Simulation summary

B-tantalum pentoxide, vanadium-for-tantalum substitution
functional: DD-RSH-CAM
remark: a further charge may be stable; this method missed its lab check
lowest stable charge state: -3 e

cubic yttrium oxide [Ia-3], chlorine-for-oxygen substitution
functional: DD-RSH-CAM
remark: a lower state may be missing; the carriers may be the host's own; a charge may not be stable; a further charge may be stable; this method missed its lab check
lowest stable charge state: -1 e

CuAu-ordered Ga0.5Al0.5As, zirconium-for-aluminum substitution, an ordered alloy
functional: DD-RSH-CAM
remark: a charge may not be stable; this method missed its lab check
lowest stable charge state: -1 e

zinc blende indium phosphide, platinum-for-indium substitution
functional: r2SCAN+rVV10 with HSE06 band edges
remark: a charge may not be stable; a further charge may be stable
lowest stable charge state: -2 e

rutile tin dioxide, aluminum-for-tin substitution
functional: DD-RSH-CAM
remark: a further charge may be stable; this method missed its lab check
lowest stable charge state: -1 e

CdI2-type hafnium disulfide, interstitial arsenic
functional: DD-RSH-CAM
remark: a lower state may be missing; a further charge may be stable; this method missed its lab check
lowest stable charge state: -1 e

GaAl7N8 [Cm], Mo on Al's site, an ordered alloy, on the 4b site with 4 N neighbours at a mean 1.89 Å
functional: HSE06
remark: a charge may not be stable
lowest stable charge state: -2 e

monoclinic ordered In0.125Al0.875N [Cm], gadolinium-for-indium substitution, an ordered alloy
functional: DD-RSH-CAM
lowest stable charge state: 0.00 e

zinc blende indium antimonide, interstitial ruthenium
functional: r2SCAN+rVV10 with HSE06 band edges
remark: a lower state may be missing; a further charge may be stable; this method missed its lab check
lowest stable charge state: 0.00 e

monoclinic ordered Sc0.125Al0.875N [Cm], interstitial nickel, an ordered alloy
functional: HSE06
remark: a lower state may be missing; a charge may not be stable; this method missed its lab check
lowest stable charge state: -2 e

cubic aluminum antimonide [F-43m], tantalum-for-aluminum substitution
functional: DD-RSH-CAM
remark: a charge may not be stable; a further charge may be stable
lowest stable charge state: -2 e

α-germanium telluride, boron-for-germanium substitution
functional: r2SCAN+rVV10 with HSE06 band edges
remark: a charge may not be stable; this method missed its lab check
lowest stable charge state: -1 e

HfZrO4 [Cmmm], Fe on Hf's site
functional: HSE06
remark: this method missed its lab check
lowest stable charge state: -2 e

CaF2 [Fm-3m], N on F's site
functional: HSE06
remark: a further charge may be stable
lowest stable charge state: -2 e

2H-molybdenum diselenide [P63/mmc], boron-for-molybdenum substitution
functional: HSE06
remark: not checked against measurements
lowest stable charge state: -2 e

alpha-quartz GeO2 [P3121], interstitial As
functional: HSE06
remark: a lower state may be missing; this method missed its lab check
lowest stable charge state: -1 e

FeSi-type ruthenium monosilicide, hydrogen-for-silicon substitution
functional: r2SCAN with HSE06 band edges
remark: a charge may not be stable; a further charge may be stable; this method missed its lab check
lowest stable charge state: -3 e

sinoite (disilicon dinitride oxide), interstitial cobalt
functional: HSE06
remark: a lower state may be missing; a charge may not be stable; the carriers may be the host's own; this method missed its lab check
lowest stable charge state: -3 e

cubic ordered In0.75Al0.25As [P-43m], interstitial boron, an ordered alloy
functional: DD-RSH-CAM
remark: a lower state may be missing; this method missed its lab check
lowest stable charge state: 0.00 e

3C-SiC [F-43m], interstitial Co
functional: DD-RSH-CAM
remark: a lower state may be missing; this method missed its lab check
lowest stable charge state: 0.00 e

monoclinic boron carbide [Cm], interstitial arsenic
functional: DD-RSH-CAM
remark: a lower state may be missing; a further charge may be stable; this method missed its lab check
lowest stable charge state: -3 e

wurtzite beryllium oxide [P63mc], yttrium-for-beryllium substitution
functional: HSE06
remark: this method missed its lab check
lowest stable charge state: -3 e

rutile TiO2 [P42/mnm], Pd on Ti's site
functional: r2SCAN with HSE06 band edges
remark: a further charge may be stable; a lower state may be missing
lowest stable charge state: -4 e

MgO [Fm-3m], interstitial N
functional: DD-RSH-CAM
remark: a lower state may be missing; the guest may have taken a host atom's site; a further charge may be stable; this method missed its lab check
lowest stable charge state: -3 e

cubic zinc telluride [F-43m], tungsten-for-zinc substitution
functional: r2SCAN+rVV10 with HSE06 band edges
remark: a further charge may be stable; a charge may not be stable
lowest stable charge state: -2 e

C-type dysprosium oxide, gallium-for-dysprosium substitution, on the 8a site with 6 O neighbours at a mean 2.28 Å
functional: DD-RSH-CAM
remark: a further charge may be stable
lowest stable charge state: -2 e

alpha-silicon nitride, indium-for-silicon substitution, on the 6c site with 4 N neighbours at a mean 1.74 Å
functional: r2SCAN with HSE06 band edges
remark: the carriers may be the host's own; a charge may not be stable; this method missed its lab check
lowest stable charge state: -3 e

3C-gallium phosphide, cobalt-for-gallium substitution
functional: HSE06
remark: a charge may not be stable; this method missed its lab check
lowest stable charge state: -2 e

tungstenite (tungsten disulfide) [P63/mmc], interstitial tantalum
functional: HSE06
remark: a lower state may be missing; a charge may not be stable; a further charge may be stable; this method missed its lab check
lowest stable charge state: -1 e

zinc blende aluminum arsenide, interstitial chromium
functional: DD-RSH-CAM
remark: a lower state may be missing; a further charge may be stable; this method missed its lab check
lowest stable charge state: 0.00 e

hexagonal lanthanum oxide [P-3m1], interstitial fluorine
functional: r2SCAN with HSE06 band edges
remark: a lower state may be missing
lowest stable charge state: -1 e

ceria (CeO2) [Fm-3m], phosphorus-for-oxygen substitution
functional: r2SCAN with HSE06 band edges
remark: a further charge may be stable; this method missed its lab check
lowest stable charge state: -1 e